Calculated properties

compound & case & functional & remark & result \\
\hline
α-cristobalite SiO2(101) surface with 4.9 single silanol groups per nm² & N atom (in CH4Cl2HfN; bonded to H, C and Hf; accepting an H bond from O) of the adsorbed product of the step O-HfCl3* + MeNH2 → O-HfCl2(NHMe)* + HCl (earlier: HfCl4 binds at O-H and loses Cl as HCl), adsorbed at a surface density of 0.61 × 10¹⁴ per cm² & PBEsol ΔSCF on r²SCAN+rVV10 geometries & not checked against measurements; the product may have lower forms & core-level N 1s binding-energy shift (relative to N bonded to 2 H and C in gaseous MeNH2) -1.26 eV \\
reaction CH2ClI(g) → CH2I(g) + Cl(g) & - & ωB97M-V//ωB97X-D3(BJ) & not checked against measurements & dissociation energy at 0 K 3.39 eV \\